Computed values

According to GW (G0W0@r2SCAN), tetragonal GaAl4N5 (No. 82) has a calculated electronic band gap of 4.82 eV.
According to PBEsol+DMFT, α-nickel molybdate (biaxial ε∥ = +1.6%, (001) plane) has a long-time d-shell moment in the paramagnet (maximum over sites) of 1.851 Bohr magnetons and a max. instantaneous d moment of 1.899 Bohr magnetons.
At the DSH level, trigonal NaCrSe2 (No. 164) (at 3 GPa) shows a calculated electronic band gap of 1.90 eV.
At the r2SCAN+rVV10 level, monoclinic PdGa2F8 (No. 12) (at 2 GPa) shows an average volume per atom of 11.1 Å³ per atom.
According to LAK, monoclinic SnPtS4 (No. 13) has a directionally averaged hole effective mass (harmonic mean) of 0.918 m_0.
At the vdW-DF level, Sr3Mg2P4 (C2/m) (+1% biaxial strain in the (100) plane) shows a calculated electronic band gap of 0.00 eV.
According to WC, BaHfBi2O8 (C2/m) has a calculated electronic band gap of 0.73 eV.
According to SevenNet-0 (machine-learned potential), magnesium metasilicate post-perovskite has a shear modulus (VRH average) of 90.09 GPa, a Young's modulus (Voigt–Reuss–Hill average) of 216.6 GPa, a ν (Hill average) of 0.202, an aggregate compressional wave velocity VP of 7.785 km s⁻¹, a vt (polycrystal) of 4.758 km s⁻¹ and a ΘD (elastic) of 770.2 K. In experiments on MgSiO3 (enstatite, Pbca), the Poisson's ratio is 0.22 and the Debye temperature is 734 K (298 K, from elastic constants). In experiments on MgSiO3 (orthorhombic perovskite, Pnma), the shear modulus is 184 GPa. In experiments on MgSiO3 (orthorhombic), the transverse speed of sound is 4.864 km/s (single crystal, 298 K, Hill average from single-crystal elastic constants, Brillouin scattering). In experiments on MgSiO3 (perovskite, Pnma), the longitudinal speed of sound is 10.86 km/s (298 K, ultrasonic). In experiments on MgSiO3 (phase not stated), the Young's modulus is 90 GPa (ceramic).